1. amorphous InGaZnO4 of low density (5.24 g/cm³), Zn atom (neighbours O at 1.92, 2.03 and 2.24 Å; H at 1.67 Å; nearest metal Zn at 2.88 Å; 1.67 Å from the defect) at an O vacancy holding one H (charge -1; as H on metal; the missing O was bonded to 2 In and 2 Zn; nearest metals In at 1.5 Å, In at 2.1 Å, Zn at 2.5 Å, Zn at 2.6 Å and Ga at 3.9 Å): r²SCAN ΔSCF (remark: not checked against measurements; a learned potential made the glass; metals trap two of the electrons, and in HSE06 such forms are almost never as stable as charge +1; without the cell's charged background, about 0.2 eV higher per unit of positive charge) core-level Zn 2p binding-energy shift (relative to its element's mean in the defect-free film) 0.49 eV